| crystal | system | theory | remark | shortest N–H distance between the molecule and the surface (N in the molecule, H in the surface) [Å] | q_Bader of the adsorbed molecule [e] |
|---|---|---|---|---|---|
| methylated amorphous SiO2 (a model of SiOCH), with 2.8 Si-CH3 and 1.4 OH per nm² | pyridine adsorbed, 1.45 nm² cell | r2SCAN+rVV10 | one patch of a glass that a learned potential made; the slab may have a lower form | 1.63 | 0.08 |
| a-Si3N4 with an areal density of 4.3 per nm² for NH2 and 4.3 per nm² for NH | (cyclopentadienyl)tris(dimethylamido)zirconium adsorbed, 1.16 nm² periodic slab model | r2SCAN+rVV10 | one patch of a glass that a learned potential made; the slab has a lower form | 2.10 | 0.00 |